Simulation summary

Q: What does r²SCAN give for the (101) surface of TiCoSi (Pnma)?
A: The adsorption energy of whole H2O in r2SCAN is -1.07 eV.

Task: estimate the r²SCAN result for InAsTe3 (C2/m).
Answer: volume 33.6 Å³ per atom